{"compound": "tetragonal RuIr2NiAl4", "space_group": "P4mm, No. 99", "method": "DFT (PBEsol)", "density of states within about 0.4 eV of the Fermi energy [states/eV per atom]": 0.270}
{"compound": "Ta3Nb2", "space_group": "I4/mmm", "system": "Sc substituting for Ta (next to 4 Nb and 4 Ta), 1 in 15", "method": "r2SCAN+D3(BJ)-ATM", "density of states within about 0.4 eV of the Fermi energy [states/eV per atom]": 1.309}
{"compound": "tetragonal ZrPd3", "space_group": "I4/mmm, No. 139", "system": "neutral antisite Pd on the Zr sublattice, 32-atom supercell", "method": "MS0", "density of states within about 0.4 eV of the Fermi energy [states/eV per atom]": 0.537}
{"compound": "rhombohedral Ti3TaC2N2", "space_group": "R-3m, No. 166", "system": "neutral missing Ti atom (next to 6 N), 32-atom supercell", "method": "DFT (PBEsol)", "density of states within about 0.4 eV of the Fermi energy [states/eV per atom]": 0.284}
{"compound": "tetragonal Zr4InGe", "space_group": "P4/mcc, No. 124", "method": "DFT (PBEsol)", "density of states within about 0.4 eV of the Fermi energy [states/eV per atom]": 0.887, "polycrystalline shear modulus in the Voigt-Reuss-Hill approximation [GPa]": 65.97, "Young's modulus (Voigt–Reuss–Hill average) [GPa]": 166.0, "elastic modulus C11 [GPa]": 170.2, "elastic modulus C12 [GPa]": 85.57, "elastic modulus C13 [GPa]": 77.69}
{"compound": "tetragonal Fe5Pt3Ni2", "space_group": "P4/mmm, No. 123", "system": "Pd at the Ni position, 12.5% Pd substitution", "method": "r2SCAN meta-GGA", "density of states within about 0.4 eV of the Fermi energy [states/eV per atom]": 0.666, "spin polarization near EF [%]": -55.87, "total spin moment ms of the cell [μ_B]": 71.57, "largest on-site spin moment [μ_B]": 3.247}
{"compound": "cubic Zr6AgIn", "space_group": "Pm-3, No. 200", "system": "Mg at the In position, site fraction 1/4", "method": "r2SCAN meta-GGA", "density of states within about 0.4 eV of the Fermi energy [states/eV per atom]": 0.973}
{"compound": "monoclinic Rh6CuAl5", "space_group": "C2/m, No. 12", "system": "neutral antisite Cu on the Rh sublattice (next to 6 Al and 2 Cu), 36-atom supercell", "method": "DFT-LDA", "density of states within about 0.4 eV of the Fermi energy [states/eV per atom]": 0.234}
{"compound": "Mg2ZrIr3", "space_group": "P2/m", "system": "Ti substituting for Zr, 1 in 8", "method": "DFT (PBEsol)", "density of states within about 0.4 eV of the Fermi energy [states/eV per atom]": 0.317}
{"compound": "AlB2-type MgB2", "space_group": "P6/mmm", "method": "PBEsol+D3(BJ)", "density of states within about 0.4 eV of the Fermi energy [states/eV per atom]": 0.225}
{"compound": "tetragonal Mo8Rh4AlNi3", "space_group": "I4/mmm, No. 139", "method": "DFT (PBEsol)", "density of states within about 0.4 eV of the Fermi energy [states/eV per atom]": 0.868, "polycrystalline shear modulus in the Voigt-Reuss-Hill approximation [GPa]": 111.3, "Young's modulus (Voigt–Reuss–Hill average) [GPa]": 292.5, "maximum phonon frequency at Γ (simulation cell) [cm-1]": 404.0, "energy relative to the composition-weighted average of Mo2RhAl and Mo2RhNi in their P4/mmm forms [meV/atom]": 11.05, "Poisson's ratio (Hill)": 0.314}
{"compound": "cubic TaRhCu4", "space_group": "F-43m, No. 216", "system": "neutral missing Rh atom, 24-atom supercell", "method": "r2SCAN meta-GGA", "density of states within about 0.4 eV of the Fermi energy [states/eV per atom]": 0.450}
{"compound": "cubic FeCoPt6", "space_group": "Fm-3m, No. 225", "method": "rVV10", "density of states within about 0.4 eV of the Fermi energy [states/eV per atom]": 1.196, "spin polarization near EF [%]": -39.21, "largest on-site spin moment [μ_B]": 3.109}
{"compound": "tetragonal Zr5AgIn4", "space_group": "P4/mmm, No. 123", "method": "r2SCAN+SOC", "density of states within about 0.4 eV of the Fermi energy [states/eV per atom]": 0.627}
{"compound": "trigonal W3VS7Te", "space_group": "P3m1, No. 156", "system": "neutral missing S atom (site 4 of 7), 36-atom supercell", "method": "r2SCAN+D3(BJ)-ATM", "density of states within about 0.4 eV of the Fermi energy [states/eV per atom]": 0.142, "spin polarization near EF [%]": -40.13, "total spin moment ms of the cell [μ_B]": 2.712, "largest on-site spin moment [μ_B]": 0.827}
{"compound": "Mn2CoPtNi8", "space_group": "P2/m", "system": "neutral Ni vacancy (site 4 of 5), 24-atom cell", "method": "HSE06 hybrid DFT", "density of states within about 0.4 eV of the Fermi energy [states/eV per atom]": 0.289, "spin polarization near EF [%]": -25.73, "total spin moment ms of the cell [μ_B]": 33.13, "largest on-site spin moment [μ_B]": 3.893}
{"compound": "cubic ordered Sr0.125Ca0.875", "space_group": "Fm-3m, No. 225", "system": "La at the Sr position, site fraction 1/4", "method": "r2SCAN+SOC", "density of states within about 0.4 eV of the Fermi energy [states/eV per atom]": 1.155}
{"compound": "Cs2IrCl4I2", "space_group": "I4/mmm", "method": "r2SCAN meta-GGA", "density of states within about 0.4 eV of the Fermi energy [states/eV per atom]": 0.638, "spin polarization near EF [%]": -40.95, "largest on-site spin moment [μ_B]": 0.549}
{"compound": "tetragonal ZrIr2Pd", "space_group": "P4/mmm, No. 123", "method": "r2SCAN meta-GGA", "density of states within about 0.4 eV of the Fermi energy [states/eV per atom]": 0.662}
{"compound": "rhombohedral Zr5P2S4", "space_group": "R-3m, No. 166", "system": "neutral missing Zr atom (site 3 of 3), 33-atom supercell", "method": "r2SCAN-L", "density of states within about 0.4 eV of the Fermi energy [states/eV per atom]": 0.461}
{"compound": "CuAg6Pd5Sn4", "space_group": "Fmm2", "method": "r2SCAN+rVV10", "density of states within about 0.4 eV of the Fermi energy [states/eV per atom]": 0.349}
{"compound": "hexagonal Ta5MoN6", "space_group": "P-6, No. 174", "system": "neutral missing N atom, 36-atom supercell", "method": "DFT (PBEsol)", "density of states within about 0.4 eV of the Fermi energy [states/eV per atom]": 0.275}
{"compound": "tetragonal ordered Ta0.5Nb0.5Mo3", "space_group": "P4/mmm, No. 123", "system": "neutral antisite Ta on the Nb sublattice, 32-atom supercell", "method": "mBEEF", "density of states within about 0.4 eV of the Fermi energy [states/eV per atom]": 0.513}
{"compound": "tetragonal CaCu4Si3", "space_group": "P4/mmm, No. 123", "system": "neutral missing Si atom (5-fold site), 32-atom supercell", "method": "HISS", "density of states within about 0.4 eV of the Fermi energy [states/eV per atom]": 0.260}